r²SCAN gives an O atom (bonded to 1 In, 1 Ga and 1 Zn; 3.03 Å from the defect) at an O vacancy (charge 0; the missing O was bonded to 1 In and 3 Zn; nearest metals Zn at 1.6 Å, Zn at 1.8 Å, In at 1.9 Å, Zn at 2.5 Å and Ga at 3.3 Å) in amorphous InGaZnO4 (remark: not checked against measurements; a learned potential made the glass; with the core hole its sign may differ) an initial-state O 1s binding-energy shift (relative to its element's mean in the defect-free film) of -0.21 eV and an initial-state O 1s binding-energy shift (relative to the same atom without the defect) of 0.06 eV.